DFT-r2SCAN run on La5Pb3Sb (space group P63/mcm, No. 193), Sn on the Pb site, 8.33% Sn finished: near-Fermi-level density of states (DOS, window half-width ≈ 0.4 eV) = 0.668 states/eV per atom
BEEF-vdW run on Y8BiTe4Se3 (space group R-3m, No. 166) finished: near-Fermi-level density of states (DOS, window half-width ≈ 0.4 eV) = 0.487 states/eV per atom
DFT-HSE06 run on Ta2W2Ru (space group I4/mmm, No. 139) finished: near-Fermi-level density of states (DOS, window half-width ≈ 0.4 eV) = 0.522 states/eV per atom
optB88-vdW run on rock-salt indium arsenide (space group Fm-3m, No. 225), Au on the In site, 1 in 27 (remark: doubtful) finished: near-Fermi-level density of states (DOS, window half-width ≈ 0.4 eV) = 0.476 states/eV per atom
BEEF-vdW run on YOs3B2 (space group P6/mmm, No. 191), neutral Y vacancy, 36-atom cell finished: near-Fermi-level density of states (DOS, window half-width ≈ 0.4 eV) = 0.689 states/eV per atom
DFT-r2SCAN run on Ca3LaPd4 (space group P4/mmm, No. 123), Sr on the La site, 1 in 4 finished: near-Fermi-level density of states (DOS, window half-width ≈ 0.4 eV) = 0.326 states/eV per atom
DFT-HSE06 run on Ti3Zn2N (space group P4132, No. 213), neutral Zn vacancy, 24-atom cell finished: near-Fermi-level density of states (DOS, window half-width ≈ 0.4 eV) = 0.668 states/eV per atom
r2SCAN+SOC run on Hf4NiSn (space group P4/mcc, No. 124), Ge on the Sn site, 1 in 4 finished: near-Fermi-level density of states (DOS, window half-width ≈ 0.4 eV) = 0.948 states/eV per atom
LDA (VWN) run on TiTa3W2N6 (space group P3m1), P substituting for N (site 4 of 6), 16.7% P finished: near-Fermi-level density of states (DOS, window half-width ≈ 0.4 eV) = 0.391 states/eV per atom, total magnetization of the cell = 0.000 μ_B, maximum local spin moment = 0.000 μ_B
TM run on TiMoS3Se (space group R3m, No. 160), neutral interstitial O atom, 24-atom cell finished: near-Fermi-level density of states (DOS, window half-width ≈ 0.4 eV) = 0.197 states/eV per atom
TM run on romarchite (tin monoxide) finished: near-Fermi-level density of states (DOS, window half-width ≈ 0.4 eV) = 0.059 states/eV per atom
SCAN+rVV10 run on RhPtNi2Ge2 (space group P4mm, No. 99), neutral Rh-on-Ni antisite, 24-atom cell finished: near-Fermi-level density of states (DOS, window half-width ≈ 0.4 eV) = 0.529 states/eV per atom